Computed values

the transition state for diffusion of F into the stepped Ir(211) surface, 1.4 F atoms/nm², between its most stable site on the surface and that up to 2.15 Å deep
functional: rev-vdW-DF2
remark: the highest saddle may be that of a move along the surface; the saddle leads to a state with a displaced host atom
distance between F and the closest Ir atom: 2.06 angstrom
Bader charge on F: -0.57 e